DFT results

Compound  Space group  Case  Method  Result
wurtzite aluminum nitride  P6₃mc, No. 186  Cr substituting for Al, charge 0, spin 3/2, about Cs symmetry, nucleus: Al with 4 N at 1.88 to 1.89 Å, 3.05 Å from the atom with the most spin  r2SCAN on HSE06 geometries  ²⁷Al quadrupolar coupling constant 2.11 MHz; local spin population from Voronoi analysis 0.004 electrons
alpha-alumina  R-3c, No. 167  Na substituting for Al, charge 0, spin 1, about C1 symmetry, nucleus: Al with 6 O at 1.83 to 2.00 Å, 1.86 Å from the atom with the most spin, mean of 2 alike  HSE06  ²⁷Al quadrupolar coupling constant -2.13 MHz; ηQ 0.73; local spin population from Voronoi analysis -0.004 electrons; local s-channel spin population (PAW-sphere projection) -0.002 electrons; p-orbital spin population in the atom's PAW sphere -0.004 electrons